Q: What does HISS give for an O vacancy holding two H in amorphous In-Ga-Zn oxide (In:Ga:Zn = 2:1:1) (mean over sites) (remark: a learned potential made the glass; not checked against measurements)?
A: The lowest single-hop barrier (charge 0, H moves among the metals) is 0.60 eV and the lowest single-hop barrier (charge 0, from two H on metals to one H on metal and a hydroxyl) is 1.21 eV.